Calculations on LiTcO4·3H2O [P6_3mc] with r2SCAN+rVV10 yield a spontaneous polarisation of 57.9 μC/cm², a switching barrier upper bound of 138 meV/atom, a polar well depth upper bound of 138 meV/atom, an ideal switching field upper bound of 104 MV/cm and a non-polar reference's energy above the crystal of 138 meV/atom.

With r2SCAN, we obtain for KYSiS4 [P21] a spontaneous polarisation of 10.1 μC/cm², a switching barrier upper bound of 8.8 meV/atom, a polar well depth upper bound of 8.8 meV/atom, an ideal switching field upper bound of 8.7 MV/cm and a non-polar reference's energy above the crystal of 8.8 meV/atom.

With r2SCAN, we obtain for Mg4CdS5 [P3m1] a spontaneous polarisation of 54.1 μC/cm², a switching barrier upper bound of 49.2 meV/atom, a polar well depth upper bound of 44.1 meV/atom, an ideal switching field upper bound of 20.5 MV/cm and a non-polar reference's energy above the crystal of 44.1 meV/atom.

Calculations on ZrSmF7 [P2_1] with r2SCAN (remark: 4f levels left out) yield a spontaneous polarisation of 0.0 μC/cm², a switching barrier upper bound of 1.1 meV/atom, a polar well depth upper bound of 1.1 meV/atom and a non-polar reference's energy above the crystal of 1.1 meV/atom.

With r2SCAN, we obtain for lithium dihydrogen phosphite (LiH2PO3) [Pna2_1] a spontaneous polarisation of 37.6 μC/cm², a switching barrier upper bound of 73.5 meV/atom, a polar well depth upper bound of 50.7 meV/atom, an ideal switching field upper bound of 118 MV/cm and a non-polar reference's energy above the crystal of 50.7 meV/atom.